HfAu$_{2}$Zn in Fm$\bar{3}$m, #225, (110) surface by r2SCAN => work function Φ 4.36 eV